First-principles data

crystal	symmetry	functional	electron effective mass m* [mₑ]
cubic silver hexafluorosilicate (Ag₂SiF₆)	Fm3̄m, no. 225	PBEsol+D3	0.47